{"formula": "WReSe4", "sg": "P-6m2, no. 187", "case": "under 2 GPa pressure", "xc": "HSEsol", "maximum site-projected spin moment [Bohr magnetons]": 0.714}
{"formula": "O3-NaCrO2", "xc": "PBE+U", "maximum site-projected spin moment [Bohr magnetons]": 2.970}